DFT results

Sr4BiTaV6O22 (P1) | r2SCAN | compression modulus 77 GPa
Sr3MgIrO6 (R-3c) | r2SCAN | compression modulus 119 GPa